Simulation summary

The 24 Zn atoms in low-density non-crystalline InGaZnO4 (mass density 5.53 g/cm³) (pristine structure from quench run 8) was studied in LAK on r2SCAN geometries (remark: such values missed their lab check; a learned potential made the glass), where its avg. ⁶⁷Zn QCC magnitude (C_Q, all sites) equals 23.6 MHz, its ⁶⁷Zn QCC C_Q (mean magnitude over the 20 atoms with oxygen coordination number 4) equals 23.7 MHz and its ⁶⁷Zn QCC C_Q (mean magnitude over the 3 atoms with oxygen coordination number 5) equals 15.2 MHz.